Calculations on a tetragonal AgKSe(100) slab (P4/nmm) (terminated by AgKSe over AgKSe) with r²SCAN+rVV10 yield a shift of the outer K atoms toward the vacuum, relative to the slab midplane of 0.13 Å, a shift of the outer Ag atoms toward the vacuum, relative to the slab midplane of -0.39 Å and a shift of the outer Se atoms toward the vacuum, relative to the slab midplane of 0.03 Å.

With r²SCAN+rVV10, we obtain for a monoclinic CsSbS2(100) slab (P21/c) (terminated by Cs over S) a shift of the outer Cs atoms toward the vacuum, relative to the slab midplane of -0.12 Å.